Simulation summary

With r2SCAN, we obtain for Sc6CO3N2 (C2/m) a 450 nm reflectance of 19 %, a 550 nm reflectance of 4 %, a 633 nm reflectance of 28 % and a 650 nm reflectance of 40 %. Calculations on BaTi3Bi4 (Fmmm) with r²SCAN+rVV10 yield a 450 nm reflectance of 42 %, a 550 nm reflectance of 46 %, a 633 nm reflectance of 54 % and a 650 nm reflectance of 55 %. With r2SCAN, we obtain for MnZr2 (P-3m1, No. 164) a 450 nm reflectance of 53 %, a 550 nm reflectance of 58 %, a 633 nm reflectance of 57 % and a 650 nm reflectance of 57 %. Calculations on W2Ba2N5 (C2/m, No. 12) with r2SCAN yield a 450 nm reflectance of 28 %, a 550 nm reflectance of 26 %, a 633 nm reflectance of 27 % and a 650 nm reflectance of 27 %. With r2SCAN, we obtain for NiFeMn2 (P4mm, No. 99) a 450 nm reflectance of 53 %, a 550 nm reflectance of 58 %, a 633 nm reflectance of 66 % and a 650 nm reflectance of 66 %. Calculations on Rh2GaAl (P4/mmm) with r2SCAN yield a 450 nm reflectance of 45 %, a 550 nm reflectance of 41 %, a 633 nm reflectance of 45 % and a 650 nm reflectance of 46 %. With r2SCAN, we obtain for MgInGaSn (F-43m) a 450 nm reflectance of 89 %, a 550 nm reflectance of 89 %, a 633 nm reflectance of 90 % and a 650 nm reflectance of 90 %. Calculations on BiAg3O4 (P-43n, No. 218) with r2SCAN yield a 450 nm reflectance of 33 %, a 550 nm reflectance of 28 %, a 633 nm reflectance of 22 % and a 650 nm reflectance of 21 %.